Simulation summary

PET-OMat-S (machine-learned potential) gives ordered Ga$_{0.75}$Al$_{0.25}$N [P$\bar{4}$3m, cubic] (+2.4% (001) biaxial strain) an isotropic average of the lattice thermal conductivity tensor at room temperature of 87.28 W m⁻¹ K⁻¹, a lattice thermal conductivity perpendicular to the c axis at room temperature of 88.44 W m⁻¹ K⁻¹, a lattice thermal conductivity κ$_L$ along c at room temperature of 84.97 W m⁻¹ K⁻¹ and a mean κ$_{lat}$ of the monoisotopic crystal at room temperature of 93.39 W m⁻¹ K⁻¹.